Relaxed structures from a DFT study of a free-standing (101) film of 6 cation layers cut from tetragonal (P42/nmc) ZrO2; indexed on a 3.6 × 3.6 × 5.2 Å cell, 1×2 cell, bare, doped with 1 Si for Zr per 91 Å² cell

They can include metastable forms, forms that only their symmetry keeps from distorting, and reference structures, such as a clean host or a free molecule. Many lattices were held, and may come from another functional. Learned potentials proposed many of the starting structures, and made any amorphous part.

A film (96 O, 1 Si and 47 Zr atoms), relaxed in r2SCAN+rVV10:
144
Lattice="7.1895 0 0 7.1895 12.6494 0 0 0 30.7" pbc="T T F"
O 3.342 0.173 7.016
O 6.984 0.199 7.045
O 3.826 6.529 7.038
O 7.467 6.501 7.009
O 5.532 3.707 7.307
O 9.138 3.713 7.303
O 8.863 10.036 7.305
O 12.464 10.031 7.31
Zr 3.747 4.682 7.903
Zr 7.349 4.68 7.907
Zr 7.063 11.001 7.912
Zr 10.65 11.002 7.915
Zr 1.997 1.436 8.019
Zr 5.607 1.461 8.03
Zr 5.202 7.791 8.026
Zr 8.81 7.764 8.013
O 3.728 2.264 8.595
O 7.332 2.3 8.595
O 7.081 8.593 8.592
O 10.666 8.621 8.6
O 5.537 5.9 8.831
O 9.119 5.888 8.85
O 12.462 12.22 8.839
O 8.879 12.208 8.857
O 3.722 4.45 9.971
O 7.298 4.462 9.988
O 7.09 10.77 9.982
O 10.7 10.78 9.997
O 1.905 1.687 10.276
O 5.513 1.691 10.268
O 5.301 8.018 10.267
O 8.9 8.012 10.277
Zr 3.709 2.577 10.857
Zr 7.307 2.588 10.86
Zr 5.373 5.713 10.885
Zr 8.96 5.723 10.902
Zr 7.101 8.895 10.87
Zr 10.692 8.901 10.869
Zr 9.038 12.039 10.909
Zr 12.625 12.031 10.893
O 7.233 0.239 11.496
O 3.645 0.261 11.48
O 7.163 6.583 11.485
O 10.766 6.577 11.48
O 5.467 3.827 11.755
O 9.071 3.83 11.751
O 8.931 10.146 11.764
O 12.528 10.145 11.766
O 3.67 2.393 12.943
O 7.272 2.389 12.937
O 7.135 8.705 12.952
O 10.731 8.71 12.954
O 5.374 5.965 13.246
O 8.973 5.973 13.241
O 9.036 12.286 13.247
O 12.612 12.283 13.25
Zr 3.635 0.523 13.818
Zr 7.226 0.513 13.812
Zr 5.401 3.667 13.839
Zr 8.992 3.659 13.837
Zr 7.173 6.827 13.841
Zr 10.772 6.831 13.827
Zr 12.599 9.977 13.847
Zr 9.005 9.977 13.851
O 3.601 4.519 14.429
O 7.202 4.528 14.409
O 7.204 10.849 14.414
O 10.798 10.823 14.462
O 1.851 1.781 14.712
O 5.463 1.786 14.708
O 5.36 8.098 14.729
O 8.94 8.101 14.728
O 3.66 0.34 15.88
O 7.24 0.339 15.899
O 7.155 6.651 15.922
O 10.748 6.652 15.902
O 5.404 3.934 16.169
O 8.993 3.919 16.175
O 8.981 10.243 16.199
O 12.616 10.235 16.198
Zr 7.198 11.127 16.742
Zr 1.831 1.62 16.795
Zr 5.417 1.602 16.789
Zr 3.604 4.765 16.767
Zr 7.201 4.756 16.799
Zr 5.385 7.912 16.805
Zr 8.985 7.903 16.801
Zr 10.798 11.114 16.77
O 7.215 2.478 17.344
O 10.777 8.818 17.323
O 3.632 2.498 17.353
O 7.186 8.755 17.449
O 5.325 6.033 17.686
O 8.971 6.016 17.677
O 9.094 12.393 17.66
O 12.589 12.381 17.673
O 7.246 10.966 18.79
O 3.55 4.621 18.891
O 7.142 4.59 18.857
O 10.825 10.92 18.902
O 1.828 1.912 19.122
O 5.437 1.88 19.132
O 9.039 8.126 19.123
O 5.331 8.171 19.138
Zr 10.762 9.036 19.676
Zr 7.186 9.1 19.667
Zr 9.067 12.144 19.745
Zr 3.645 2.694 19.757
Zr 7.225 2.731 19.756
Zr 5.299 5.82 19.76
Zr 9.04 5.823 19.756
Zr 12.655 12.193 19.78
O 7.171 6.788 20.147
O 3.657 0.447 20.296
O 7.285 0.4 20.32
O 10.76 6.648 20.556
O 8.876 10.236 20.599
O 12.81 10.316 20.637
O 5.338 4.014 20.685
O 8.871 4.021 20.708
O 10.854 8.994 21.679
O 7.066 2.461 21.78
O 3.513 2.561 21.764
Si 7.17 6.977 21.847
O 7.18 8.613 21.867
O 9.102 12.381 21.947
O 12.658 12.538 22.003
O 5.723 6.286 22.093
O 8.603 6.277 22.114
Zr 7.388 0.568 22.548
Zr 3.709 0.714 22.653
Zr 9.117 10.098 22.717
Zr 12.589 10.063 22.743
Zr 5.333 3.727 22.806
Zr 8.868 3.728 22.787
Zr 10.8 7.196 22.829
O 3.537 4.873 23.216
O 7.267 11.006 23.254
O 10.864 11.114 23.329
O 1.722 1.77 23.507
O 7.125 4.272 23.562
O 5.05 1.924 23.675
O 5.018 8.378 23.691
O 9.42 8.396 23.664

A film (96 O, 1 Si and 47 Zr atoms), relaxed in r2SCAN+rVV10:
144
Lattice="7.1895 0 0 7.1895 12.6494 0 0 0 30.7" pbc="T T F"
O 3.344 0.181 7.023
O 6.951 0.192 7.03
O 3.845 6.508 7.012
O 7.416 6.525 7.028
O 5.526 3.71 7.303
O 9.114 3.715 7.299
O 8.849 10.032 7.306
O 12.448 10.038 7.301
Zr 3.735 4.682 7.901
Zr 7.331 4.685 7.903
Zr 7.042 11.005 7.911
Zr 10.64 11.001 7.909
Zr 1.988 1.444 8.018
Zr 5.587 1.454 8.021
Zr 5.197 7.772 8.013
Zr 8.784 7.787 8.019
O 3.716 2.283 8.585
O 7.315 2.283 8.596
O 7.057 8.614 8.598
O 10.658 8.605 8.586
O 5.511 5.893 8.842
O 9.113 5.9 8.834
O 8.859 12.214 8.846
O 12.451 12.218 8.843
O 3.693 4.456 9.977
O 7.295 4.458 9.975
O 7.08 10.78 9.986
O 10.678 10.775 9.985
O 1.901 1.689 10.269
O 5.489 1.693 10.267
O 5.286 8.016 10.27
O 8.883 8.02 10.265
Zr 3.696 2.585 10.853
Zr 7.293 2.583 10.857
Zr 5.352 5.721 10.894
Zr 8.948 5.719 10.888
Zr 7.081 8.902 10.865
Zr 10.679 8.899 10.866
Zr 9.019 12.038 10.899
Zr 12.616 12.038 10.897
O 3.627 0.247 11.492
O 7.221 0.259 11.477
O 7.152 6.585 11.476
O 10.744 6.578 11.481
O 5.459 3.831 11.75
O 9.047 3.83 11.751
O 8.913 10.149 11.76
O 12.514 10.148 11.762
O 3.66 2.391 12.932
O 7.251 2.393 12.94
O 10.711 8.706 12.946
O 7.121 8.713 12.951
O 5.364 5.973 13.239
O 8.951 5.969 13.242
O 9.005 12.289 13.245
O 12.614 12.286 13.247
Zr 3.619 0.517 13.812
Zr 7.213 0.522 13.817
Zr 5.379 3.662 13.833
Zr 8.979 3.666 13.837
Zr 7.159 6.833 13.825
Zr 10.752 6.828 13.834
Zr 8.988 9.977 13.842
Zr 12.586 9.982 13.846
O 3.59 4.531 14.405
O 7.18 4.52 14.427
O 10.782 10.849 14.41
O 7.189 10.827 14.457
O 1.854 1.789 14.709
O 5.43 1.784 14.71
O 5.328 8.104 14.724
O 8.939 8.101 14.727
O 3.632 0.341 15.898
O 7.24 0.342 15.878
O 7.135 6.654 15.9
O 10.733 6.653 15.918
O 5.382 3.923 16.174
O 8.984 3.937 16.169
O 9.006 10.238 16.196
O 12.563 10.246 16.195
Zr 10.779 11.128 16.738
Zr 1.806 1.605 16.79
Zr 5.408 1.622 16.795
Zr 3.592 4.761 16.798
Zr 7.184 4.767 16.766
Zr 5.376 7.906 16.797
Zr 8.967 7.916 16.803
Zr 7.19 11.117 16.77
O 3.604 2.48 17.344
O 7.168 8.82 17.321
O 7.21 2.501 17.352
O 10.767 8.758 17.446
O 5.359 6.02 17.676
O 8.905 6.036 17.685
O 8.979 12.384 17.672
O 12.675 12.396 17.66
O 10.828 10.968 18.787
O 3.533 4.593 18.857
O 7.128 4.625 18.89
O 7.215 10.922 18.901
O 1.827 1.883 19.132
O 5.407 1.915 19.12
O 5.429 8.13 19.122
O 8.911 8.175 19.137
Zr 7.152 9.038 19.675
Zr 10.766 9.103 19.665
Zr 12.647 12.146 19.744
Zr 3.616 2.733 19.755
Zr 7.224 2.697 19.755
Zr 5.427 5.827 19.755
Zr 8.877 5.823 19.759
Zr 9.045 12.196 19.779
O 10.749 6.792 20.144
O 3.676 0.402 20.319
O 7.237 0.449 20.294
O 7.149 6.652 20.555
O 12.456 10.239 20.598
O 9.202 10.32 20.636
O 5.261 4.023 20.707
O 8.916 4.017 20.684
O 7.245 8.998 21.678
O 3.455 2.463 21.779
O 7.093 2.563 21.762
Si 10.749 6.981 21.844
O 10.759 8.616 21.866
O 12.683 12.384 21.946
O 9.048 12.542 22.003
O 4.992 6.28 22.111
O 9.301 6.29 22.09
Zr 3.779 0.57 22.547
Zr 7.288 0.717 22.652
Zr 8.981 10.066 22.741
Zr 12.699 10.101 22.716
Zr 5.259 3.731 22.785
Zr 8.913 3.728 22.804
Zr 7.192 7.199 22.828
O 7.116 4.876 23.212
O 10.848 11.009 23.252
O 7.255 11.117 23.329
O 5.302 1.773 23.506
O 3.515 4.276 23.558
O 1.439 1.927 23.675
O 5.811 8.399 23.663
O 8.6 8.381 23.688

A film (96 O, 1 Si and 47 Zr atoms), relaxed in r2SCAN+rVV10:
144
Lattice="7.1895 0 0 7.1895 12.6494 0 0 0 30.8" pbc="T T F"
O 3.313 0.139 7.005
O 7.514 6.437 6.991
O 6.982 0.181 7.051
O 3.787 6.52 7.072
O 5.526 3.678 7.315
O 9.147 3.68 7.312
O 8.85 10.021 7.301
O 12.458 9.999 7.318
Zr 7.354 4.645 7.923
Zr 3.747 4.652 7.914
Zr 7.057 10.976 7.906
Zr 10.631 10.978 7.92
Zr 1.996 1.409 8.016
Zr 5.611 1.445 8.037
Zr 8.819 7.706 8.012
Zr 5.183 7.786 8.043
O 3.726 2.221 8.608
O 7.336 2.285 8.6
O 7.084 8.536 8.586
O 10.648 8.62 8.608
O 5.55 5.881 8.826
O 12.445 12.202 8.835
O 9.109 5.847 8.878
O 8.869 12.184 8.864
O 3.746 4.412 9.971
O 7.286 4.434 10.014
O 7.062 10.733 9.968
O 10.693 10.767 10.006
O 1.9 1.66 10.292
O 5.517 1.667 10.274
O 5.286 8 10.264
O 8.9 7.982 10.292
Zr 3.708 2.543 10.875
Zr 7.305 2.557 10.879
Zr 5.375 5.676 10.882
Zr 8.95 5.704 10.93
Zr 7.097 8.867 10.865
Zr 10.683 8.888 10.875
Zr 9.039 12.032 10.914
Zr 12.617 12.006 10.887
O 3.646 0.245 11.488
O 7.223 0.201 11.503
O 10.771 6.536 11.493
O 7.152 6.568 11.487
O 5.467 3.795 11.776
O 9.089 3.807 11.763
O 8.909 10.133 11.758
O 12.51 10.126 11.772
O 7.297 2.349 12.946
O 7.12 8.692 12.95
O 3.674 2.36 12.969
O 10.694 8.686 12.95
O 8.96 5.961 13.249
O 5.382 5.936 13.26
O 9.034 12.265 13.253
O 12.606 12.261 13.271
Zr 7.222 0.476 13.842
Zr 9.01 3.619 13.848
Zr 7.164 6.823 13.843
Zr 10.777 6.805 13.823
Zr 8.99 9.969 13.836
Zr 3.629 0.486 13.851
Zr 5.397 3.649 13.855
Zr 12.589 9.976 13.851
O 3.603 4.51 14.422
O 7.219 4.477 14.434
O 7.198 10.829 14.42
O 10.777 10.804 14.467
O 1.867 1.746 14.742
O 5.49 1.767 14.728
O 5.327 8.099 14.72
O 8.905 8.097 14.737
O 3.692 0.312 15.91
O 7.257 0.296 15.929
O 7.068 6.622 15.907
O 10.75 6.643 15.898
O 5.395 3.93 16.184
O 9.029 3.88 16.198
O 8.965 10.244 16.235
O 12.6 10.245 16.201
Zr 1.857 1.62 16.823
Zr 5.456 1.575 16.797
Zr 7.222 4.727 16.753
Zr 3.621 4.778 16.814
Zr 5.341 7.883 16.795
Zr 8.968 7.952 16.789
Zr 7.172 11.09 16.804
Zr 10.787 11.081 16.811
O 7.234 2.455 17.326
O 10.759 8.823 17.314
O 3.678 2.464 17.407
O 7.135 8.739 17.43
O 8.928 6.029 17.594
O 9.135 12.414 17.727
O 12.637 12.36 17.724
O 5.245 6.05 17.755
O 7.155 4.558 18.807
O 3.453 4.618 18.917
O 7.314 10.922 18.857
O 10.846 10.889 18.931
O 9.017 8.157 19.099
O 5.51 1.87 19.177
O 1.848 2.008 19.18
O 5.247 8.197 19.207
Zr 8.82 5.864 19.631
Zr 3.723 2.716 19.716
Zr 7.141 8.99 19.699
Zr 7.262 2.777 19.817
Zr 10.708 9.041 19.815
Zr 9.135 12.104 19.78
Zr 12.718 12.218 19.807
Zr 5.255 5.93 19.865
O 7.095 6.796 19.994
O 3.71 0.451 20.3
O 7.368 0.391 20.383
O 10.508 6.645 20.63
O 5.308 4.067 20.701
O 9.035 10.22 20.701
O 12.792 10.37 20.702
O 8.631 4.211 20.864
O 3.45 2.6 21.727
O 7.179 8.684 21.742
O 7.003 2.472 21.853
O 10.986 8.877 21.854
O 9.213 12.375 22.015
O 5.507 6.398 22.099
O 12.71 12.609 22.073
Zr 7.465 0.553 22.565
Zr 3.753 0.788 22.637
O 8.227 6.499 22.624
Si 6.777 7.33 22.636
Zr 10.31 6.979 22.74
Zr 5.151 3.784 22.813
Zr 12.8 10.081 22.756
Zr 9.323 10.166 22.797
Zr 8.6 3.733 22.86
O 3.312 4.908 23.244
O 7.382 11.058 23.273
O 11.041 11.08 23.399
O 1.642 1.798 23.552
O 6.889 4.296 23.664
O 4.863 2.049 23.759
O 5.987 8.282 23.756
O 9.517 8.467 23.809

A film (96 O, 1 Si and 47 Zr atoms), relaxed in r2SCAN+rVV10:
144
Lattice="7.1895 0 0 7.1895 12.6494 0 0 0 30.8" pbc="T T F"
O 3.255 0.102 7.009
O 7.455 6.481 7.046
O 7.022 0.212 7.114
O 3.814 6.501 7.072
O 9.124 3.707 7.326
O 8.83 10.001 7.344
O 12.455 10.011 7.336
O 5.52 3.673 7.351
Zr 3.726 4.653 7.933
Zr 7.04 10.98 7.942
Zr 1.96 1.366 8.038
Zr 7.347 4.66 7.951
Zr 8.788 7.748 8.049
Zr 10.628 10.97 7.951
Zr 5.61 1.477 8.079
Zr 5.184 7.762 8.06
O 3.698 2.203 8.613
O 7.335 2.307 8.646
O 7.057 8.559 8.638
O 10.649 8.608 8.624
O 12.424 12.214 8.844
O 5.524 5.881 8.868
O 9.106 5.862 8.888
O 8.876 12.166 8.917
O 3.728 4.407 9.997
O 7.272 4.449 10.037
O 7.034 10.744 9.996
O 10.705 10.761 10.045
O 1.886 1.649 10.327
O 5.503 1.675 10.293
O 5.275 7.991 10.309
O 8.885 7.995 10.308
Zr 3.684 2.541 10.895
Zr 7.3 2.567 10.907
Zr 5.357 5.684 10.921
Zr 8.938 5.704 10.937
Zr 7.078 8.877 10.903
Zr 10.675 8.882 10.901
Zr 12.604 12.005 10.903
Zr 9.032 12.037 10.972
O 3.643 0.244 11.528
O 7.206 0.209 11.532
O 10.742 6.536 11.518
O 7.15 6.573 11.521
O 5.459 3.789 11.803
O 9.064 3.813 11.775
O 8.889 10.134 11.783
O 12.519 10.126 11.809
O 3.618 2.363 12.984
O 7.318 2.353 12.98
O 7.123 8.693 12.997
O 10.686 8.684 12.972
O 8.949 5.914 13.29
O 5.359 5.967 13.268
O 9.022 12.278 13.288
O 12.6 12.262 13.291
Zr 3.643 0.494 13.888
Zr 7.194 0.482 13.868
Zr 5.377 3.643 13.872
Zr 8.982 3.638 13.872
Zr 7.157 6.805 13.864
Zr 10.75 6.807 13.862
Zr 8.977 9.943 13.866
Zr 12.588 9.986 13.885
O 3.609 4.498 14.462
O 7.165 4.487 14.456
O 7.194 10.849 14.453
O 10.766 10.815 14.463
O 5.452 1.805 14.731
O 8.927 8.052 14.743
O 1.862 1.708 14.779
O 5.31 8.114 14.763
O 7.092 6.618 15.928
O 10.736 6.619 15.941
O 3.872 0.282 15.972
O 7.056 0.323 15.974
O 8.978 3.945 16.158
O 8.96 10.185 16.175
O 5.388 3.857 16.298
O 12.59 10.293 16.256
Zr 1.811 1.617 16.802
Zr 3.587 4.746 16.838
Zr 7.192 4.753 16.827
Zr 5.349 7.896 16.829
Zr 8.969 7.889 16.816
Zr 10.731 11.045 16.786
Zr 7.209 11.097 16.81
Zr 5.418 1.596 16.888
O 3.533 2.474 17.391
O 7.299 2.478 17.427
O 7.152 8.748 17.387
O 10.753 8.783 17.35
O 9.065 12.394 17.527
O 8.899 6.016 17.693
O 5.312 6.043 17.751
O 12.711 12.334 18.111
O 7.625 10.841 18.797
O 10.565 10.868 18.82
O 3.493 4.607 18.916
O 7.131 4.606 18.921
O 5.412 2.197 18.962
O 8.988 8.141 19.143
O 5.334 8.257 19.163
O 1.841 1.649 19.307
Zr 7.187 9.056 19.637
Zr 3.621 2.717 19.75
Zr 9.09 12.101 19.669
Zr 7.216 2.67 19.768
Zr 8.842 5.812 19.789
Zr 5.333 5.861 19.827
Zr 10.736 9.067 19.773
Si 12.696 12.232 19.788
O 6.941 0.295 20.296
O 7.088 6.807 20.318
O 4.136 0.348 20.354
O 10.681 6.709 20.438
O 12.688 10.693 20.441
O 8.856 3.91 20.639
O 5.312 4.038 20.738
O 9.116 10.209 20.732
O 7.05 8.994 21.664
O 9.175 12.595 21.72
O 7.078 2.434 21.816
O 3.476 2.521 21.751
O 11.121 8.886 21.839
O 8.761 6.059 22.009
O 5.337 6.249 22.215
Zr 10.534 6.853 22.544
Zr 7.489 0.549 22.606
O 12.772 12.427 22.617
Zr 3.797 0.715 22.691
Zr 8.808 3.674 22.725
Zr 7.044 7.261 22.672
Zr 9.213 10.083 22.736
Zr 12.746 10.229 22.688
Zr 5.263 3.794 22.809
O 3.419 4.776 23.29
O 7.544 11.084 23.29
O 9.075 8.154 23.42
O 10.818 11.101 23.355
O 7.095 4.497 23.455
O 1.693 1.76 23.588
O 4.938 2.078 23.737
O 5.917 8.543 23.791

A film (96 O, 1 Si and 47 Zr atoms), relaxed in r2SCAN+rVV10:
144
Lattice="7.1895 0 0 7.1895 12.6494 0 0 0 30.7" pbc="T T F"
O 3.328 0.173 7.042
O 7.462 6.482 7.024
O 6.957 0.188 7.061
O 3.792 6.532 7.069
O 5.51 3.705 7.328
O 9.121 3.703 7.328
O 8.846 10.036 7.324
O 12.44 10.023 7.334
Zr 3.728 4.677 7.928
Zr 7.33 4.671 7.932
Zr 7.044 10.994 7.93
Zr 10.626 10.999 7.94
Zr 1.98 1.434 8.041
Zr 5.584 1.451 8.049
Zr 8.795 7.746 8.033
Zr 5.177 7.794 8.051
O 3.71 2.259 8.621
O 7.31 2.293 8.613
O 7.064 8.585 8.599
O 10.641 8.619 8.632
O 5.521 5.899 8.852
O 9.095 5.875 8.879
O 8.856 12.205 8.877
O 12.442 12.215 8.863
O 3.709 4.442 9.994
O 7.273 4.456 10.017
O 7.066 10.764 10.001
O 10.68 10.779 10.021
O 1.884 1.683 10.297
O 5.493 1.685 10.291
O 5.289 8.018 10.285
O 8.871 8.002 10.299
Zr 3.689 2.569 10.883
Zr 7.285 2.579 10.884
Zr 5.352 5.705 10.906
Zr 8.941 5.716 10.932
Zr 7.082 8.897 10.882
Zr 10.67 8.892 10.893
Zr 9.02 12.036 10.932
Zr 12.601 12.027 10.917
O 7.212 0.232 11.514
O 3.624 0.261 11.508
O 7.142 6.565 11.538
O 10.748 6.583 11.473
O 5.444 3.818 11.783
O 9.058 3.824 11.774
O 8.913 10.14 11.779
O 12.5 10.14 11.788
O 3.643 2.389 12.969
O 7.265 2.379 12.962
O 7.118 8.712 12.961
O 10.702 8.701 12.98
O 5.333 5.96 13.272
O 8.977 5.966 13.26
O 9.015 12.273 13.268
O 12.594 12.274 13.275
Zr 7.208 0.503 13.84
Zr 7.156 6.823 13.845
Zr 3.614 0.514 13.855
Zr 8.979 3.637 13.86
Zr 5.381 3.661 13.864
Zr 10.751 6.835 13.851
Zr 8.97 9.971 13.866
Zr 12.584 9.985 13.866
O 7.185 4.56 14.367
O 3.585 4.469 14.526
O 7.182 10.849 14.462
O 10.772 10.808 14.462
O 1.84 1.754 14.734
O 5.448 1.78 14.719
O 5.374 8.107 14.752
O 8.881 8.096 14.751
O 3.682 0.296 15.923
O 7.211 0.36 15.918
O 10.728 6.652 15.881
O 7.132 6.643 15.979
O 5.479 3.913 16.203
O 8.884 3.891 16.186
O 8.966 10.236 16.226
O 12.581 10.253 16.243
Zr 1.813 1.63 16.827
Zr 5.396 1.623 16.804
Zr 3.579 4.714 16.813
Zr 7.192 4.785 16.777
Zr 5.342 7.907 16.822
Zr 8.97 7.892 16.824
Zr 7.181 11.137 16.806
Zr 10.763 11.085 16.773
O 3.603 2.572 16.996
O 7.155 8.767 17.412
O 10.745 8.777 17.384
O 7.206 2.358 17.632
O 5.147 6.016 17.724
O 9.111 5.99 17.713
O 9.018 12.4 17.674
O 12.67 12.432 17.749
O 7.147 4.706 18.799
O 10.818 10.908 18.836
O 7.267 10.939 18.892
O 2.208 1.957 19.149
O 3.55 4.289 19.05
O 8.946 8.135 19.143
O 5.343 8.174 19.147
O 5.065 2.072 19.151
Si 3.598 2.725 19.659
Zr 7.152 9.039 19.704
Zr 10.731 9.032 19.732
Zr 9.12 12.163 19.733
Zr 7.096 2.805 19.807
Zr 8.824 5.828 19.786
Zr 5.31 5.88 19.785
Zr 12.684 12.173 19.798
O 7.285 0.591 20.22
O 3.711 0.204 20.444
O 10.666 6.667 20.368
O 7.077 6.792 20.37
O 9.097 10.259 20.606
O 12.658 10.314 20.638
O 8.593 3.996 20.704
O 5.685 4.133 20.7
O 3.631 2.653 21.328
O 10.904 8.83 21.794
O 7.284 8.92 21.763
O 6.973 2.483 21.939
O 9.048 12.387 21.922
O 8.804 6.125 22.026
O 5.27 6.217 22.139
O 12.744 12.528 22.08
Zr 3.684 0.804 22.489
Zr 7.413 0.594 22.559
Zr 10.537 6.936 22.587
Zr 5.264 3.821 22.686
Zr 8.76 3.812 22.707
Zr 7.013 7.111 22.663
Zr 9.129 10.079 22.685
Zr 12.706 10.148 22.732
O 3.404 4.728 23.241
O 7.34 11.069 23.343
O 10.876 11.055 23.281
O 1.847 1.853 23.363
O 7.057 4.698 23.429
O 4.842 2.065 23.569
O 9.119 8.201 23.553
O 5.713 8.373 23.676

A film (96 O, 1 Si and 47 Zr atoms), relaxed in r2SCAN+rVV10:
144
Lattice="7.1895 0 0 7.1895 12.6494 0 0 0 30.7" pbc="T T F"
O 6.785 0.114 7.002
O 3.903 6.47 7.041
O 3.455 0.277 7.203
O 7.256 6.581 7.204
O 5.512 3.727 7.356
O 9.071 3.676 7.384
O 8.893 10.014 7.372
O 12.376 10.055 7.36
Zr 10.636 11.005 7.947
Zr 3.724 4.688 8.005
Zr 7.282 4.658 7.976
Zr 7.007 11.014 7.999
Zr 5.524 1.377 8.061
Zr 1.998 1.529 8.138
Zr 5.233 7.694 8.072
Zr 8.745 7.83 8.12
O 7.023 8.759 8.59
O 7.261 2.218 8.662
O 3.731 2.367 8.689
O 9.104 5.889 8.846
O 10.666 8.478 8.754
O 8.749 12.253 8.867
O 5.432 5.838 8.965
O 12.529 12.18 8.977
O 7.304 4.443 10.018
O 10.591 10.755 9.957
O 3.617 4.462 10.117
O 7.123 10.8 10.168
O 1.898 1.707 10.333
O 5.395 7.971 10.349
O 8.742 7.972 10.297
O 5.458 1.671 10.393
Zr 3.694 2.59 10.938
Zr 7.264 2.576 10.942
Zr 8.949 5.705 10.925
Zr 10.683 8.827 10.93
Zr 7.066 8.932 10.911
Zr 9.014 11.989 10.929
Zr 5.291 5.754 11.022
Zr 12.615 12.05 11.029
O 10.693 6.712 11.213
O 3.598 0.202 11.55
O 7.235 0.279 11.562
O 5.454 3.858 11.842
O 7.143 6.403 11.798
O 12.305 10.106 11.826
O 8.991 3.847 11.858
O 9.111 10.076 11.851
O 7.108 8.787 12.914
O 3.661 2.355 12.983
O 7.22 2.397 13.039
O 4.955 6.08 13.349
O 10.711 8.375 13.251
O 8.989 12.244 13.302
O 12.613 12.273 13.291
O 9.313 6.054 13.389
Zr 3.594 0.477 13.862
Zr 7.221 0.507 13.888
Zr 5.377 3.626 13.92
Zr 8.972 3.668 13.91
Si 10.725 6.813 13.88
Zr 7.146 6.889 13.936
Zr 12.594 9.947 13.914
Zr 8.96 9.956 13.92
O 7.166 4.696 14.303
O 10.78 10.796 14.445
O 7.175 10.846 14.509
O 1.833 1.754 14.749
O 3.588 4.207 14.686
O 5.44 1.749 14.773
O 5.675 8.156 14.827
O 8.581 8.171 14.826
O 10.725 6.721 15.564
O 3.629 0.312 15.941
O 7.248 0.333 15.966
O 7.129 6.606 16.088
O 5.471 3.902 16.231
O 8.89 3.886 16.219
O 8.997 10.249 16.251
O 12.555 10.237 16.254
Zr 1.81 1.595 16.836
Zr 5.416 1.593 16.842
Zr 7.189 4.749 16.847
Zr 3.577 4.778 16.752
Zr 5.395 7.943 16.832
Zr 8.919 7.922 16.818
Zr 7.175 11.093 16.832
Zr 10.775 11.104 16.828
O 3.617 2.518 17.356
O 10.742 8.723 17.404
O 7.164 8.832 17.44
O 7.207 2.425 17.485
O 9.113 6.041 17.664
O 5.117 6.064 17.67
O 9.056 12.373 17.732
O 12.634 12.367 17.714
O 3.511 4.571 18.931
O 7.124 4.666 18.874
O 7.234 10.945 18.914
O 10.862 10.904 18.9
O 5.404 1.827 19.177
O 1.841 1.872 19.179
O 8.918 8.137 19.176
O 5.374 8.179 19.176
Zr 3.633 2.709 19.747
Zr 10.727 9.004 19.718
Zr 7.209 2.724 19.777
Zr 5.258 5.839 19.765
Zr 8.911 5.869 19.788
Zr 7.157 9.054 19.8
Zr 9.078 12.169 19.801
Zr 12.683 12.179 19.804
O 3.68 0.387 20.403
O 7.294 0.438 20.386
O 7.069 6.718 20.401
O 10.693 6.762 20.358
O 5.343 3.953 20.637
O 9.05 10.284 20.643
O 8.816 4.003 20.693
O 12.715 10.303 20.703
O 7.047 2.519 21.838
O 3.476 2.555 21.792
O 10.868 8.889 21.769
O 7.34 8.834 21.86
O 5.229 6.072 22.028
O 8.888 6.209 22.069
O 9.099 12.432 22.074
O 12.706 12.496 22.059
Zr 7.384 0.643 22.64
Zr 3.776 0.659 22.641
Zr 6.96 6.902 22.588
Zr 5.231 3.743 22.727
Zr 10.627 7.05 22.666
Zr 9.126 10.077 22.742
Zr 8.857 3.753 22.757
Zr 12.714 10.067 22.753
O 7.061 4.737 23.334
O 10.93 11.051 23.345
O 3.451 4.691 23.368
O 7.295 11.031 23.364
O 1.595 1.899 23.611
O 5.111 1.924 23.642
O 5.516 8.165 23.551
O 9.335 8.308 23.698
